formula	space group	case	method	remark	result
CaLaIrRuSn₂	Pmm2, orthorhombic	-	PBEsol+DMFT	-	maximum long-time d-shell magnetic moment in the paramagnetic phase 0.067 μ_B; largest instantaneous d-shell moment m_inst 1.450 μ_B; mass enhancement factor 1.040
ordered Cs₀.₄Li₀.₆I	C2/m, monoclinic	-	hybrid DFT (HSE06)	-	theoretical band gap 5.10 eV
LaScCuSi₂	I4̄m2, tetragonal	-	DFT (PBEsol)	-	resistivity ρ at 300 K 50.4 μΩ cm
Si₃GeTe₄I₄	P1, triclinic	-1.5% biaxial strain in the (010) plane	r2SCAN+D3(BJ)	-	softest optical mode frequency at q = 0 (negative if unstable) 29.96 cm^-1
NbMoSi4	C2/m	at 3 GPa	SevenNet-l3i5 (machine-learned potential)	-	softest optical mode frequency at q = 0 (negative if unstable) 164.1 cm^-1
NaAlS₂	C2, monoclinic	-	DFT (PBEsol)	-	directionally averaged hole effective mass (harmonic mean) 1.927 m₀; polycrystalline shear modulus in the Voigt-Reuss-Hill approximation 5.11 GPa; isotropic Young's modulus in the Voigt–Reuss–Hill (VRH) scheme 13.64 GPa; polycrystalline Poisson's ratio ν (Hill average) 0.334; vL (polycrystal) 3.748 km s⁻¹
BaSrGe	F4̄3m, cubic	-	DFT (PBEsol)	-	volume 38.9 Å³ per atom
InAlAsSb	Pmm2	-1.2% uniaxial strain along [010]	DFT (r2SCAN)	-	theoretical band gap 0.66 eV
CuNi₃In₄	Im3̄m, cubic	-	DFT (PBEsol)	-	softest optical mode frequency at q = 0 (negative if unstable) 21.69 cm^-1
RhCu₂Al₃	P4/mmm, tetragonal	-	rSCAN	doubtful: it includes the strain energy of another functional's geometry	ΔEf -0.51 eV atom⁻¹
HfAu₂Ga	P4/mmm, tetragonal	-	DFT (PBEsol)	-	(ρλ)_ab 7.170 10⁻¹⁶ Ω m²; out-of-plane (c-axis) ρλ product 15.02 10⁻¹⁶ Ω m²
SrMgBiH	P4/nmm, tetragonal	-	DFT (PBEsol)	-	polycrystalline shear modulus in the Voigt-Reuss-Hill approximation 26.02 GPa; isotropic Young's modulus in the Voigt–Reuss–Hill (VRH) scheme 62.99 GPa; elastic constant C11 83.51 GPa; elastic constant C12 15.66 GPa; elastic constant C13 22.60 GPa